Computed values

formula; system; method; remark; result
a regular Al-O bond near the interface of Al2O3 on Ge(001); 0.9 Å into the amorphous Al2O3 from interface 1, the upper (001) face of Ge against Al2O3, total charge 0, reaction: Al-O + HF → Al-F + H-O; RPBE; "one path at one site in one model; not checked against measurements"; initial-state energy, E_IS, with the lone neutral site and HF in the gas phase as the energy zero 0.09 eV
a regular Si-O bond near the interface of Si4O5N2 on Si(001); 1.4 Å into the amorphous Si4O5N2 from interface 1, total charge 0, reaction: among the atoms of Si-O + HF, a step that breaks F-H and forms Si-F and O-H; r²SCAN; "one path at one site in one model; not checked against measurements"; "initial-state energy, E_IS, with the lone neutral site and HF in the gas phase as the energy zero -0.39 eV; ΔE_FS vs. neutral site + HF(g) 0.10 eV"